[GGA-PBEsol] CsKS in F-43m, (110)-oriented surface, 8.2 Å film: nearest-neighbor distance averaged over all atoms = 3.238 Å, height difference between the highest and lowest nuclei in the film = 5.954 Å, min. internuclear distance = 3.139 Å
[GGA-PBEsol] InGaS3 in Cc (remark: without LO-TO splitting): highest-frequency Γ mode without LO–TO splitting = 393 1/cm
[GGA-PBEsol] Fe3MnPtNi in P4mm (remark: doubtful): DOS near EF (about ±0.2 eV) = 0.865 states/eV per atom, spin polarisation in the vicinity of the Fermi level = -3.63 %, highest spin moment of any atom = 2.624 Bohr magnetons
[MACE-MPA-0 (machine-learned potential)] ReWMo2P4As4 in P1: Hill shear modulus = 85.29 GPa, modulus of elasticity (Hill average) = 216.9 GPa, frequency of the highest optical mode at Γ in the computed cell = 339.9 1/cm, mixing enthalpy with respect to Cm WMoP2As2 and Cm ReMoP2As2 = -1.455 meV per atom, Hill-averaged Poisson ratio = 0.272, speed of sound (longitudinal, polycrystalline) = 5.592 km/s